Computed values

With r2SCAN, we obtain for Ni3Ir2Pt2 intermetallic (R-3m) a formation energy of -0.03 eV per atom.

With r2SCAN, we obtain for GaCrO4 (gallium chromium oxide) (C2/m) a net magnetic moment of 0.00 μB per atom.

With r2SCAN, we obtain for Zr5TaC6 (zirconium tantalum carbide) (P-3m1) a density of 7.73 g/cm³, an energy above competing phases of 16 meV/atom, a cohesive energy of 7.80 eV/atom and a states at Fermi level of 0.20 per eV per atom.

With HSEsol, we obtain for HfZrN2IBr (Pm) a computed band gap of 2.72 eV.

Calculations on YSI (R3m) with HSE06+D3 yield a net magnetic moment of 0.00 μB per atom.

With r2SCAN, we obtain for MgVSi2O6 (C2/c) a density of 3.67 g/cm³, an energy above competing phases of 25 meV/atom and a cohesive energy of 6.16 eV/atom.

Calculations on Ba2Ti3TaAs4O2 (Cmmm) with r2SCAN yield a net magnetic moment of 0.00 μB per atom.

Calculations on NiGaS2Cl (R3m) with r²SCAN+rVV10 yield a shear modulus of 25 GPa and a Young's modulus of 62 GPa.

Calculations on CsTiNb2W8Si22N44 (Pm) with r2SCAN yield a density of 4.85 g/cm³, an energy above competing phases of 25 meV/atom, a cohesive energy of 6.21 eV/atom and a states at Fermi level of 0.07 per eV per atom.

With r2SCAN, we obtain for Fe4GaAl6 (I4mm) (no spin) a volume of 12.9 Å³ per atom.

With r2SCAN, we obtain for RePt intermetallic (P-6m2) a net magnetic moment of 0.00 μB per atom.

Calculations on perovskite ScVO3 (121) with r2SCAN yield an ionization potential of 4.29 eV.

With HSE06, we obtain for kesterite Cu2ZnSiSe4 a computed least direct gap of 1.96 eV, a computed band gap with spin-orbit coupling of 1.90 eV, a density of 5.17 g/cm³ and an energy above competing phases of -18 meV/atom. In experiments on Cu2ZnSiSe4 (orthorhombic, Pmn21), the density is 5.22 g/cm³. In experiments on Cu2ZnSiSe4 (orthorhombic, wurtzite-derived, Pmn21), the band gap is 2.2 eV. In experiments on Cu2ZnSiSe4 (wurtz-stannite, Pmn21), the smallest direct gap is 2.35 eV (300 K).

With r²SCAN+rVV10, we obtain for CdSn4Te5 (cadmium tin telluride) (I4/m) a lowest plasma frequency of any direction of 1.47 eV, a highest plasma frequency of any direction of 1.74 eV, a plasma frequency along a of 1.74 eV, a plasma frequency along b of 1.74 eV, a plasma frequency along c of 1.47 eV and a root-mean-square Fermi velocity of 6.97 10⁵ m/s.

Calculations on La3Cu3Bi4 intermetallic (I-43d) with r²SCAN+rVV10 yield a formation energy of -0.78 eV per atom.

With r2SCAN, we obtain for AgCu6O8 (silver copper oxide) (Pmn21) a volume of 11.8 Å³ per atom.

Calculations on a (100)-oriented surface of MgNi8In3N2 (magnesium nickel indium nitride) (P2/m) (spin polarization neglected) with r2SCAN yield a surface energy of 1.34 J/m².

Calculations on Sr3PtZr2O9 (P21/c) with r2SCAN yield a density of 6.51 g/cm³, an energy above competing phases of -10 meV/atom and a cohesive energy of 6.19 eV/atom.

Calculations on Zr4InN (P2/m) with r2SCAN yield a shear modulus of 55 GPa and a Young's modulus of 143 GPa.

Calculations on IrCu2Be15 intermetallic (Imm2) with r2SCAN yield a formation energy of -0.21 eV per atom.

With HSE06, we obtain for Mg6TiSe8 (Fm-3m) a computed least direct gap of 1.93 eV.

Calculations on the (100) surface of ScZrAgGa (F-43m) with r2SCAN yield a surface energy of 1.68 J/m².

With r²SCAN+rVV10, we obtain for Ca3GeO5 (P4/ncc) a bulk modulus of 38 GPa.

With r2SCAN, we obtain for Ta3BeB5 (Amm2) a density of 11.97 g/cm³, an energy above competing phases of 24 meV/atom, a cohesive energy of 7.23 eV/atom and a states at Fermi level of 0.21 per eV per atom.

Calculations on Ta6PdSb (tantalum palladium antimonide) (Cmcm) with PBEsol yield a formation energy of -0.07 eV per atom.

With HSE06, we obtain for HgBeF4 (Cmcm) a computed band gap of 4.36 eV.

With a learned potential, on a structure that the potential relaxed and DFT didn't, we obtain for Ta3WGe4As4 (P4mm) a volume by a learned potential, on a structure that it relaxed and DFT didn't of 16.50 Å³ per atom, a formation energy by a learned potential, on a structure that it relaxed and DFT didn't of -0.305 eV per atom and an energy above rivals by a learned potential, on a structure that it relaxed and DFT didn't of 72 meV per atom.

Calculations on V2CH2 (C2/m) with r2SCAN yield a density of 4.05 g/cm³, a cohesive energy of 4.61 eV/atom and a states at Fermi level of 0.543 per eV per atom.

Calculations on a (110)-oriented surface of KInS2 (potassium indium sulfide) (I4/mcm) (against: water) with band alignment (HSE06, as a correction to r²SCAN+rVV10) (remark: about 1.5 eV more on a face of like energy) yield a limiting margin for splitting neutral water by HSE06 at the most stable face of -1.05 eV.

Calculations on NaNb6Ge6Sb6 (Amm2) with r²SCAN+rVV10 yield a volume of 20.0 Å³ per atom.

Calculations on Na2CuVO4 (sodium copper vanadium oxide) (Pmn21) with HSE06 yield a computed least direct gap of 3.13 eV.

With a calculation of effective masses (r²SCAN on HSE06's structure, without spin-orbit coupling), we obtain for Zn3Al4O9 (zinc aluminum oxide) (R3m) a density-of-states mass of the electrons of 0.42 mₑ, a density-of-states mass of the holes of 4.39 mₑ, a mean hole mass of 3.08 mₑ, an electrons' least distance to the next band, among the states near their edge of 0.61 eV, an electron mass in the lightest direction of 0.38 mₑ and an electron mass in the heaviest direction of 0.61 mₑ.